At the r2SCAN+rVV10 level, barium indium telluride (BaIn2Te4) (Cccm) shows a K0 of 24 GPa.
At the PBEsol level, Ba2La2Ga9Al3Th2N18 (P1) shows a K0 of 143 GPa.